First-principles data

| Compound | Symmetry | Case | Method | Remark | Result |
|---|---|---|---|---|---|
| α-quartz SiO2 | P3221 | Pd on Si's site | r2SCAN with HSE06 band edges | less sure for a partly filled d or f shell; an unsure finite-size correction; the host's gap may be too narrow | (2-/4-) transition level above the valence band 6.86 eV; (2-/4-) transition level below the conduction band 0.93 eV |
| an extra Ir atom in amorphous CaMgSi2O6 | - | mean over cells' lowest sites | HSE06 on r2SCAN geometries | not checked against measurements; a learned potential made the glass | (3+/2+) triple donor level above the valence band 2.57 eV; (2+/+) double donor level above the valence band 2.72 eV; (+/0) donor level above the valence band 3.41 eV; acceptor ionization energy (0/-) 3.53 eV |
| Aurivillius-phase SrBi₂Ta₂O₉ | #36 | interstitial manganese (Mnᵢ) | r2SCAN with HSE06 band edges | a lower state may be missing; less sure for a partly filled d or f shell; the carriers may be the host's own; a charge may not be stable; the host's gap is unsure | (6+/5+) transition level above the valence band 0.71 eV; (6+/5+) transition level below the conduction band 3.05 eV |
| diamond cubic Si | - | sulfur-nitrogen pair (SSi–NSi), in its lowest form at each charge | DD-r2SCAN | - | (+/0) donor level above the valence band 0.97 eV; dε(+1/0)/dP, referenced to the VBM -9 meV/GPa; d(EC − ET)/dp, +1/0 level -8 meV/GPa |
| atomic titanium adsorbed on suspended monolayer 2H-WSe₂ subjected to 4% equibiaxial tension | - | - | dielectric-dependent range-separated hybrid r2SCAN | such values missed their lab check | (2+/+) double donor level above the valence band 0.27 eV; (2+/+) double donor level below the conduction band 1.69 eV; ε(+2/+1) − E_vac -5.58 eV |
| interstitial Ru in amorphous SrTiO₃ | - | mean over cells' lowest sites | PBEsol on r2SCAN geometries | not checked against measurements; a learned potential made the glass | (+/0) donor level above the valence band 2.05 eV |
| extra Sb atom in amorphous sp²-bonded BN | - | mean over cells' lowest sites | DD-PBE0 on r2SCAN geometries | not checked against measurements; the glass is a bond-switching model; the guest binds to a flaw of the glass in some cells | (2+/+) double donor level above the valence band 1.19 eV; (+/0) donor level above the valence band 1.65 eV |
| m-HfO₂ | - | tantalum-barium pair (TaHf–BaHf), net spin 1 μB at charge 0 and 0 μB at charge -1, in a metastable form at charge -1 | DD-r2SCAN | one charge is never the lowest (negative U) | acceptor ionization energy (0/-) 1.88 eV; (0/-) acceptor level below the conduction band 4.70 eV |
| rhombohedral LaAlO₃ | #167 | nitrogen at the oxygen position (NO), net spin 1 μB at charge +2 and 2 μB at charge +1, in a metastable form at charge +1 | HSE06 hybrid DFT | one charge is never the lowest (negative U); a lower electronic state was found | (2+/+) double donor level above the valence band 4.63 eV; (2+/+) double donor level below the conduction band 0.83 eV |
| I on Se's site in free-standing monolayer InSe | - | - | r2SCAN+rVV10 | such values missed their lab check | (+/-) transition level above the valence band 1.71 eV; (+/-) transition level below the conduction band 0.37 eV; ε(+1/-1) − E_vac -4.56 eV |
| 4H-SiC | #186 | vanadium at the silicon position paired with scandium at the silicon position, on the quasi-cubic site of Si and the quasi-cubic site of Si, net spin 1 μB at charge -1 and 2 μB at charge -2 | DD-r2SCAN | the pair isn't bound at some charges | (-/2-) double acceptor level above the valence band 2.78 eV; (-/2-) double acceptor level below the conduction band 0.72 eV |
| GaAl3P4 | P-43m | Hf on Al's site, an ordered alloy | r2SCAN with HSE06 band edges + a polaron self-interaction correction | spin-orbit coupling matters here, and is left out; less sure for a partly filled d or f shell; this method missed its lab check | (+/0) donor level above the valence band 1.74 eV; donor ionization energy (+/0) 0.57 eV |
| F on Sb's site in free-standing monolayer antimonene (buckled honeycomb) | - | - | HSE06 hybrid DFT | the same atoms are lower as another defect; such values missed their lab check | acceptor ionization energy (0/-) 1.53 eV; (0/-) acceptor level below the conduction band 0.28 eV; ε(0/-1) − E_vac -3.72 eV |
| cubic boron nitride | - | substitutional Cu impurity at the B site, spin magnetic moments of 1 and 0 μB in charge states -1 and -2, respectively | r2SCAN meta-GGA | this method missed its lab check | (-/2-) double acceptor level above the valence band 3.14 eV; (-/2-) double acceptor level below the conduction band 1.85 eV |
| wurtzite GaN | #186 | beryllium-manganese pair (Beᵢ–Mn(Ga)), in its lowest form at each charge | r2SCAN meta-GGA | not checked against measurements | (2+/+) double donor level above the valence band 0.53 eV; dε(+2/+1)/dP, referenced to the VBM 0 meV/GPa; d(EC − ET)/dp, +2/+1 level 36 meV/GPa |
| rhombohedral BaTiO₃ | #160 | rhodium at the barium position (RhBa) | DD-RSH-CAM | less sure for a partly filled d or f shell | (3+/2+) triple donor level above the valence band 0.93 eV; (3+/2+) triple donor level below the conduction band 4.26 eV; (2+/+) double donor level above the valence band 1.29 eV; (2+/+) double donor level below the conduction band 3.90 eV; (+/0) donor level above the valence band 2.77 eV; donor ionization energy (+/0) 2.42 eV |